BiPt2BaSb [P21/m, No. 11] / r2SCAN / crystallographic density Dx: 11.28 g/cm³ / average nearest-neighbor distance: 2.828 angstrom / a-axis length: 4.907 angstrom / b lattice parameter: 4.816 angstrom / unit-cell edge length c: 10.70 angstrom / interaxial angle β in the conventional cell: 91.59 degrees
TaSi [Cmmm] / r2SCAN / crystallographic density Dx: 11.14 g/cm³ / average nearest-neighbor distance: 2.585 angstrom / a-axis length: 3.551 angstrom / b lattice parameter: 4.672 angstrom / unit-cell edge length c: 3.757 angstrom / mean distance d_avg of the 12 nearest atoms from the Ta site: 2.839 angstrom
V2Ti3Si4 [P21/c] / r2SCAN / crystallographic density Dx: 4.597 g/cm³ / average nearest-neighbor distance: 2.453 angstrom / a-axis length: 6.570 angstrom / b lattice parameter: 6.593 angstrom / unit-cell edge length c: 6.324 angstrom / interaxial angle β in the conventional cell: 109.3 degrees
ordered Ba0.25Ca0.75MgBiH [I4mm, No. 107] / r2SCAN / crystallographic density Dx: 5.337 g/cm³ / average nearest-neighbor distance: 2.670 angstrom / a-axis length: 6.379 angstrom / unit-cell edge length c: 18.27 angstrom / mean distance d_avg of the 4 nearest atoms from the Bi site: 2.924 angstrom
C8H6Cl4 [P-1] / r2SCAN+D3(BJ) / crystallographic density Dx: 1.700 g/cm³ / average nearest-neighbor distance: 1.306 angstrom / a-axis length: 4.258 angstrom / b lattice parameter: 7.130 angstrom / unit-cell edge length c: 8.521 angstrom / average distance from the Cl site to the atoms in its nearest-neighbour shell: 1.776 angstrom
Rh2Ta [Immm, No. 71] / r2SCAN / crystallographic density Dx: 14.14 g/cm³ / average nearest-neighbor distance: 2.724 angstrom / a-axis length: 2.863 angstrom / b lattice parameter: 3.695 angstrom / unit-cell edge length c: 8.585 angstrom / mean distance d_avg of the 12 nearest atoms from the Rh site: 2.784 angstrom
In5Ga3As8 [Pmm2], Pmm2 order with 54% unlike pairs / r2SCAN / crystallographic density Dx: 5.464 g/cm³ / average nearest-neighbor distance: 2.533 angstrom / a-axis length: 4.198 angstrom / b lattice parameter: 8.401 angstrom / unit-cell edge length c: 11.91 angstrom
Ga3Al2P4Bi [R3m, No. 160] / r2SCAN / crystallographic density Dx: 4.432 g/cm³ / average nearest-neighbor distance: 2.392 angstrom / a-axis length: 3.973 angstrom / unit-cell edge length c: 49.01 angstrom / mean distance d_avg of the 4 nearest atoms from the Bi site: 2.633 angstrom